Simulation summary

| Crystal | Symmetry | Case | Functional | Remark | Result |
|---|---|---|---|---|---|
| beta-NaN$_3$ | - | neutral sodium interstitial (Na$_\text{i}$), 32-atom cell | BEEF-vdW | doubtful: the moment doesn't fit the electron count, so bands are partly filled on this k-mesh | total magnetization of the cell 0.875 Bohr magnetons; maximum local spin moment 0.081 Bohr magnetons |
| La6In2Sb | P-62m | (10-10) surface, 22.6 Å film | DFT-PBEsol | - | vacuum work function 3.00 eV |
| Au6Si | P4/mmm | neutral Si vacancy, 28-atom cell | TM | - | N(E) within ~0.4 eV of E$_F$ 0.305 states/eV per atom |
| TiW$_3$N$_4$ | Imm2 | neutral nitrogen-site vacancy (V$_\text{N}$) (next to 2 Ti and 4 W), 32-atom cell | r²SCAN+SOC | - | N(E) within ~0.4 eV of E$_F$ 0.350 states/eV per atom |
| ZrMoGe | Pnma | - | r²SCAN+SOC | doubtful: it includes the strain energy of another functional's geometry | formation energy per atom -0.65 eV/atom |
| Pd$_6$AuSb$_2$ | C2/m | neutral gold-site vacancy (V$_\text{Au}$), 36-atom cell | DFT (r2SCAN) | - | mean outward displacement of first-shell atoms from the defect site -0.092 Å; maximum atomic displacement in the host lattice 0.422 Å |
| RbCuMnS$_2$ | I$\bar{4}$m2 | - | DFT-PBEsol | - | net magnetization 1.00 μB/atom |
| RuPd$_2$NiGe$_2$ | P4$_2$/nmc | (100) surface plane, 5.5 Å film | DFT (r2SCAN) | - | N(E) within ~0.2 eV of E$_F$ 0.625 states/eV per atom |
| Cu3Au-type ZrPt$_3$ | - | (111) surface plane, 6.9 Å film | DFT-PBEsol | - | vacuum work function 5.07 eV |
| CoPS | P2$_1$/c | - | r²SCAN+rVV10 | - | average volume per atom 13.3 Å^3/atom |
| Sr$_2$PtNi$_3$Sb$_4$ | P$\bar{4}$m2 | neutral nickel-site vacancy (V$_\text{Ni}$) (4-fold site), 30-atom cell, from the pure elements | PET-OMat-S (machine-learned potential) | - | ΔE$_f$ -0.06 eV |
| MgB | R-3m | - | DFT (LDA) | - | N(E) within ~0.2 eV of E$_F$ 0.231 states/eV per atom; Fermi velocity averaged over the Fermi surface 6.976 10⁵ m/s |
| In2B25P27 | Imm2 | close pair | hybrid DFT (HSE06) | - | calculated largest eigenvalue gap in the neighborhood of the Fermi level 0.985 eV; calculated highest occupied to lowest unoccupied eigenvalue gap 0.985 eV; pair association energy (negative favors association) -0.360 eV |
| Ti$_2$C | Pnma | (100) surface plane, 14.9 Å film | DFT (LDA) | - | N(E) within ~0.2 eV of E$_F$ 0.811 states/eV per atom |
| Ag$_7$Cu$_2$ | C2/m | neutral boron interstitial (B$_\text{i}$), 36-atom cell | DFT (r2SCAN) | - | N(E) within ~0.4 eV of E$_F$ 0.258 states/eV per atom |
| MgHfAs2 | R-3m | (10-10) surface, 6.6 Å film | TM | - | N(E) within ~0.2 eV of E$_F$ 0.397 states/eV per atom |